First-principles data

Crystal; Space group; System; Functional; Remark; WF [eV]
AlGaPt2Sr(100) slab; I-4m2, No. 119; 6.3 Å film; WC; -; 3.4
RhLaSi2(001) slab; Cmcm, No. 63; 8.4 Å film; DFT (PBEsol); -; 3.9
La2RhAs2; P63/mmc; (11-20) surface, 8.5 Å film; r2SCAN+rVV10; -; 3.7
In2Zn2S5; -; neutral missing indium atom (v_In) (4-fold site) in a sheet, 36-atom cell; DFT (PBEsol); doubtful; 6.8
InCo2Nb2(101) slab; P4/mbm, No. 127; 7.0 Å film; DFT (r2SCAN); -; 3.8
In3Rh2; -; (0001)-cut slab, about 11 Å thick, with Ga for the outermost In; DFT (r2SCAN); -; 4.8
Y2PtSi; -; (001) film, about 7 Å thick (on the ordered crystal's own axes), with Lu for the outermost Y; BLYP; -; 2.1
PtGe2; -; (110)-cut slab, about 11 Å thick; rMS-RPBEl; -; 4.6
Mo3V4(0001) slab; R-3m, No. 166; 12.4 Å film; rMS-RPBEl; -; 3.7
Nb6MoCr; I4/mmm; (100) surface, 6.8 Å film; DFT (r2SCAN); doubtful: the cells may be in different spin or electronic states, so their differences needn't come from the stated change; 4.5
Sn2Al2La3(100) slab; Immm, No. 71; 11.0 Å film; HSEsol; -; 3.6
Ga5Sr(11-20) slab; P6/mmm, No. 191; 6.8 Å film; hybrid DFT (HSE06); -; 3.5